## YTa2CrC4 (space group Cmcm, No. 63)
r2SCAN results
largest spin moment within a sphere: 0.63 μB

## CaRh2O6 (space group P-31m, No. 162)
r2SCAN results
largest spin moment within a sphere: 0.78 μB

## SrGaWO5 (space group C2/c)
r²SCAN+U results
largest spin moment within a sphere: 0.46 μB
best other order less best altermagnet: -20 meV per magnetic atom

## Cr2NiPt9 (space group P4/mmm, No. 123)
r2SCAN results
largest spin moment within a sphere: 3.19 μB

## Ta3Co5 (space group Cmcm, No. 63)
r2SCAN results
largest spin moment within a sphere: 1.67 μB
best other order less best altermagnet: -15 meV per magnetic atom

## Mn2O3F (space group Amm2, No. 38)
r²SCAN+U results
largest spin moment within a sphere: 3.23 μB

## CoNiPd4 (space group C2/m, No. 12)
r2SCAN results
largest spin moment within a sphere: 2.23 μB

## Ba3Fe2IrO9 (space group P-3m1)
r²SCAN+U results
largest spin moment within a sphere: 3.83 μB

## MnN2S2 (space group P-1, No. 2)
r²SCAN+rVV10 results
largest spin moment within a sphere: 2.94 μB

## K2Cu2PaSe4 (space group C2/m, No. 12)
r²SCAN+rVV10 results
largest spin moment within a sphere: 0.97 μB

## TiHg (space group P4/mmm)
r2SCAN results
largest spin moment within a sphere: 1.00 μB

## Tl2In2CrCl6 (space group C2/m, No. 12)
r²SCAN+U+rVV10 results
largest spin moment within a sphere: 3.45 μB

## ordered Ba0.5Sr0.5RuO4 (space group R-3, No. 148)
r2SCAN results
largest spin moment within a sphere: 0.80 μB

## Ba2CeInS5 (space group Cmc21, No. 36)
r²SCAN+rVV10 results
largest spin moment within a sphere: 0.98 μB
best other order less best altermagnet: -1.0 meV per magnetic atom

## Ti2Co3Zn2 (space group R-3m)
r2SCAN results
largest spin moment within a sphere: 1.08 μB

## La2Mn12P7 (space group P-6, No. 174)
r2SCAN results
largest spin moment within a sphere: 3.84 μB

## Zn4MnSe4S (space group Imm2, No. 44)
r2SCAN results
largest spin moment within a sphere: 4.19 μB

## Mn6O5F7 (space group P1, No. 1)
r²SCAN+U results
largest spin moment within a sphere: 4.06 μB

## LiV3O6 (space group P1)
r²SCAN+U results
largest spin moment within a sphere: 1.44 μB

## Sr2La2MgMnO8 (space group Pmm2)
r²SCAN+U results
largest spin moment within a sphere: 2.54 μB

## SrMo(PO4)2 (space group P-1)
r²SCAN+U results
largest spin moment within a sphere: 1.09 μB

## MgNi5Sb (space group P4/mmm)
r2SCAN results
largest spin moment within a sphere: 0.35 μB

## Ba2MnHfSe5 (space group Cmc21)
r²SCAN+rVV10 results
largest spin moment within a sphere: 4.14 μB
best other order less best altermagnet: -37 meV per magnetic atom

## MnTaO3F (space group P-1, No. 2)
r²SCAN+U results
largest spin moment within a sphere: 4.09 μB

## Sr3Fe2MoO9 (space group P-3m1)
r²SCAN+U results
largest spin moment within a sphere: 3.85 μB

## VPd4Ag (space group Pmmm, No. 47)
r2SCAN results
largest spin moment within a sphere: 1.55 μB

## Sc8CoCu2 (space group P-1, No. 2)
r2SCAN results
largest spin moment within a sphere: 0.96 μB

## Sr2MnNbO6 (space group C2/m, No. 12)
r²SCAN+U results
largest spin moment within a sphere: 3.30 μB

## CrTaS4 (space group P2/m, No. 10)
r²SCAN+rVV10 results
largest spin moment within a sphere: 2.63 μB

## Sc3Co2 (space group P-3m1, No. 164)
r2SCAN results
largest spin moment within a sphere: 0.80 μB

## Ti2MnCoPt2Al2 (space group P-4m2)
r2SCAN results
largest spin moment within a sphere: 1.65 μB

## Gd2ZnO4 (space group C2/m, No. 12)
r2SCAN results
largest spin moment within a sphere: 6.85 μB